Calculated properties

## an In vacancy near the interface of pseudomorphic In0.5Ga0.5As on InP(001), 5.1 Å into the In0.5Ga0.5As from interface 1, at a site bonded to 4 As
HSE06 results
remark: one site in one model; shallow levels aren't counted; the defect moves or rebonds away from this site
stable charge with the Fermi level at the VBM of In0.5Ga0.5As: 3 e
stable charge with the Fermi level at the CBM of In0.5Ga0.5As: -2 e